At the DFT-r2SCAN level, CoFe4 (Fmmm) shows a ΔEf of -0.07 eV atom⁻¹. At the DFT-r2SCAN level, Rb2HfF6 (rubidium hexafluorohafnate) (P42/mnm) shows a ΔEf of -3.67 eV atom⁻¹. According to DFT-r2SCAN, Tm3AuO6 (P-1) has a ΔEf of -3.10 eV atom⁻¹. According to r2SCAN+U, Cl8Rb2TlU (P2/m) has a ΔEf of -1.83 eV atom⁻¹. According to r2SCAN+U, K3Sr2NpO6 (C2/m) has a ΔEf of -2.69 eV atom⁻¹. According to DFT-r2SCAN, Nb2Pd9Y (P4/mmm) has a ΔEf of -0.53 eV atom⁻¹. According to DFT-r2SCAN, MoNiSi (P21/m) has a ΔEf of -0.45 eV atom⁻¹. According to r2SCAN+rVV10, Ag2PuSe4Tl2 (C2/m) has a ΔEf of -0.78 eV atom⁻¹.